With CAM-B3LYP, we obtain for CaBiPO6 [P312] a calculated lowest direct band-gap energy E$_{dir}$ of 6.216 eV.

With PBEsol, we obtain for MnGaGe [P4/nmm] (ferromagnetic (100) sheets with alternating magnetization) an electronic density of states near the Fermi level (within about 0.4 eV) of 0.757 states/eV per atom, a maximum atom-resolved spin moment of 2.253 Bohr magnetons and an energy relative to the FM-initialized state of 132.1 meV per Mn atom. Measurements on MnGaGe (Cu2Sb type, P4/nmm) find an ordered moment of 1.66 μB (for Mn, M(I) site).